First-principles data

Q: What does PBEsol on HSE06 geometries give for a C–vacancy defect pair (C_Si–V_Si) in diamond cubic Si (Fd3̄m, no. 227) (charge -1, spin 1/2, about Cs symmetry, nucleus: Si with 4 Si at 2.36 Å, 3.8 Å from the atom with the most spin) (remark: the isotropic part lacks core polarization)?
A: The A_iso(²⁹Si) is -19.8 MHz and the anisotropic HF interaction constant b for ²⁹Si (defined by A∥ = a + 2b) is -4.29 MHz.

Task: estimate the optB88-vdW//rev-vdW-DF2 result for the reaction BCl* + H* → HCl* + B* on Mo(321) (remark: the same calculation in rev-vdW-DF2 missed its lab check; only an estimate, as no saddle converged).
Answer: E_act vs. separately adsorbed reactants 2.96 eV